crystal, symmetry, case, theory, remark, result, observed
RbO2F2, "C2/m, monoclinic", -, GGA-PBEsol, -, mean atomic volume 20 A^3/atom, -
Ti8Ta2Al4C5Cl, "Pm, monoclinic", two solute atoms near each other, r²SCAN, -, "near-Fermi-level density of states (DOS, window half-width ≈ 0.4 eV) 0.382 states/eV per atom", -
Ag2Cu, "P-3m1, trigonal", "Pb-for-Ag substitution (PbAg) (site 2 of 3), 1 out of 24", MACE-MPA-0 (machine-learned potential), -, substitution energy 0.5 eV, -
ScZrTiAl, "P4/nmm, tetragonal", "neutral Zr vacancy (VZr), 32 atoms per supercell", OFR2, -, "near-Fermi-level density of states (DOS, window half-width ≈ 0.4 eV) 1.127 states/eV per atom", -
Zr4CoPt, "P4/mcc, tetragonal", "(101)-oriented surface, d_slab = 4.1 Å", HSE, doubtful: it includes the strain energy of another functional's geometry, surface energy per unit area 1.8 J m-2, -
tetragonal silver indium diselenide, -, "Na-for-In substitution (NaIn), 1 out of 8", r²SCAN+rVV10, -, computed largest gap near E_F 0.542 eV; computed energy gap between occupied and unoccupied states 0.000 eV, "undoped AgInSe2 (chalcopyrite, I-42d): band gap = 1.24 eV"
L12 Ni3Ge, -, "Ga-for-Ge substitution (GaGe), 1 out of 8", DFT-LDA, doubtful: it includes the strain energy of another functional's geometry, substitution energy -0.2 eV, -
orthorhombic perovskite yttrium indate, -, "Ga-for-In substitution (GaIn), 1 out of 8", GGA-PBEsol, -, substitution energy -0.8 eV, -
MgAu2ZnAl, P3m1, -, PET-OMat-S (machine-learned potential), -, mean atomic volume 19 A^3/atom, -
AuAg5Zn6, "Cmmm, orthorhombic", "(010)-oriented surface, d_slab = 13.1 Å", HSE, "doubtful: the k-mesh, or the interpolation on it, may be too coarse", work function Φ 4.5 eV, -
ScNi2Ge2, "I4/mmm, tetragonal", "(100)-oriented surface, d_slab = 7.7 Å", r²SCAN, -, "near-Fermi-level density of states (DOS, window half-width ≈ 0.2 eV) 0.708 states/eV per atom", -
BaSrRhGe, "R3m, rhombohedral", -, GGA-PBEsol, -, "near-Fermi-level density of states (DOS, window half-width ≈ 0.4 eV) 0.920 states/eV per atom", -
ZrSn3S7Se, "Pm, monoclinic", "two-dimensional (2D) nanosheet, 2-layer", HSE06+D3, -, ionisation energy 6.8 eV, -
La4CuZn, "P4/mmm, tetragonal", -, GGA-PBEsol, -, ΔH_f -0.1 eV/atom, -
V5Cr4Ni, P4/mmm, "(101) surface, 8.5 Å film", HSE, -, computed energy gap 0.0 eV, -
ordered Ga0.6Al0.4P0.2As0.8, "Cm, monoclinic", "(010)-oriented surface, d_slab = 8.0 Å", HSE, -, ionisation energy 5.7 eV, -